DFT results

[DFT (r2SCAN)] Al2Te3 (Cmc21): shear modulus = 18 GPa, Young's modulus = 44 GPa